Computed values

r2SCAN+rVV10 predicts that rubidium copper iron oxide (Rb₄Cu₂Fe₄O₉) (P1̄, triclinic) has a magnetization M of 0.00 μB per atom.

DFT (PBE) predicts that holmium palladium germanide (HoPd₂Ge₂) (I4/mmm, tetragonal) has a B0 of 113 GPa.